DFT results

Compound	Case	Method	Remark	⁶⁹Ga quadrupole coupling constant [MHz]	net spin within the atom's Voronoi cell [electrons]
gallium mononitride	fluorine incorporated on the nitrogen sublattice next to zinc incorporated on the gallium sublattice (FN–ZnGa), charge 0, spin 1/2, about C1 symmetry, nucleus: Ga with 3 N at 1.95 to 1.96 Å, with the most spin	DD-PBE0 on HSE06 geometries	this charge is never the stable one	26.7	0.371